Computed values

r2SCAN+rVV10 run on a free-standing (110) film of 3 cation layers cut from rock salt (Fm-3m) GaN, bare (remark: not checked against measurements; unsure, as the film's gap is nearly or fully closed in r2SCAN+rVV10; it may have no barrier to the lower form; only metastable) finished: energy above the lowest structure found for this film = 679 meV per cation
r2SCAN+rVV10 run on substrate-free ZrO2 film with a thickness of 10 cation layers, cut parallel to the (111) plane of the polar Pca21 crystal, polar along c, both faces bare (remark: not checked against measurements; includes the effect of the field from its faces' net charge; it may have no barrier to the lower form; only metastable) finished: energy above the lowest structure found for this film = 3 meV per cation